Compound & System & Theory & Remark & Result \\
\hline
the aqueous equilibrium [CeF(H2O)7]²⁺ + F⁻ ⇌ [CeF2(H2O)6]⁺ + H2O & - & ωB97M-V/SMD//B3LYP-D4 with no outer waters & this method missed its lab check; the method's mean absolute error on like measurements is 8.1 log units & log10 of the association constant at 25 °C 15.0; standard reaction Gibbs energy at 25 °C -85.7 kJ mol⁻¹ \\
[Cr(H$_{2}$O)$_{6}$]³⁺(aq) + C$_{3}$H$_{3}$N$_{2}$⁻(aq) ⇌ [Cr(C$_{3}$H$_{4}$N$_{2}$)(OH)(H$_{2}$O)$_{4}$]²⁺(aq) + H$_{2}$O & ligand, in any protonation state: imidazole & ωB97M-V/SMD//B3LYP-D4 with no outer waters & this method missed its lab check; the method's mean absolute error on like measurements is 8.1 log units & log10 of the association constant at 25 °C 27.8; standard reaction Gibbs energy at 25 °C -158.4 kJ mol⁻¹ \\
complex formation equilibrium [In(H$_{2}$O)$_{6}$]³⁺ + C$_{5}$H$_{7}$NO$_{4}$²⁻ ⇄ [In(C$_{5}$H$_{7}$NO$_{4}$)(H$_{2}$O)$_{3}$]⁺ + 3 H$_{2}$O in aqueous medium & ligand, in any protonation state: L-glutamate & LC-ωPBE-D3(BJ)/SMD//B3LYP-D4 with no outer waters & the same calculation in ωB97M-V/SMD missed its lab check; the method's mean absolute error on like measurements is 8.8 log units & log10 of the association constant at 25 °C 30.8 \\
the aqueous equilibrium [Pt(H2O)4]²⁺ + Cl⁻ ⇌ [PtCl(H2O)3]⁺ + H2O & - & LC-ωPBE-D3(BJ)/SMD//B3LYP-D4 with no outer waters & the same calculation in ωB97M-V/SMD missed its lab check; the method's mean absolute error on like measurements is 8.8 log units & log10 of the association constant at 25 °C 17.5 \\